DFT results

When the Au–C complex (Au_Si–C_Si) in c-silicon (charge q = -1, electron spin 1, symmetry ≈ C_3v) is calculated with HSE, the total spin population on the Au atoms is 0.38 electrons, the total spin population on the C atoms is 0.02 electrons and the total spin population on the Si atoms is 1.60 electrons.